DFT results

## rhombohedral Pt₃Ru₂ [R3̄m, rhombohedral], +0.8% biaxial strain in the (0001) plane
BEEF-vdW results
density of states within about 0.2 eV of the Fermi level: 1.169 states/eV per atom
energy relative to the unstrained cell: 3.074 meV/atom
mean in-plane stress, positive in tension: 3.922 GPa

## trigonal Pt₃Ge₂ [P3̄m1, trigonal], on the lattice of Rh3Ge2
WC results
density of states within about 0.2 eV of the Fermi level: 0.641 states/eV per atom

## tetragonal ordered Sn₀.₈Ge₀.₁Si₀.₁ [I4̄, tetragonal]
WC results
density of states within about 0.2 eV of the Fermi level: 0.040 states/eV per atom

## tetragonal CdPd [P4/mmm, tetragonal]
TM results
density of states within about 0.2 eV of the Fermi level: 0.247 states/eV per atom
mean Fermi velocity: 10.97 10⁵ m/s